Calculated properties

GGA-PBE predicts that GaScAlInN4 [Cm, no. 8] (remark: doubtful) has an effective mass of electrons of 0.21 m₀.
r²SCAN gives calcite-type FeBO3 [R-3c] (remark: not the ground state) a maximum local spin moment of 4.211 Bohr magnetons. In experiments on FeBO3 (R-3c), the ordered moment is 4.7 μB (for Fe, 77 K).